Computed values

Calculations on the reaction O-Sn(NMe2)3* + N2H4 → O-Sn(NMe2)2(NHNH2)* + HNMe2 (co-reactant's ligand exchange; following O-H* + Sn(NMe2)4 → O-Sn(NMe2)3* + HNMe2; the grafted Sn is bonded to one O of the surface) on (101) surface of α-cristobalite SiO2 with 4.9 Q³ silanols per nm² (simulation box cross-sectional area: 1.63 nm2) with RPBE//r2SCAN+rVV10 (remark: r2SCAN+rVV10 missed its lab check on barriers; a barrierless path may exist) yield an activation barrier, largest rise from a minimum to a saddle of 0.10 eV, an energy of the activated complex with the isolated reactants taken as zero of 0.10 eV, a reverse activation energy (largest rise from a minimum to a saddle point) of 0.07 eV and an overall energy barrier including desorption (largest rise from any state to a subsequent one) of 0.10 eV.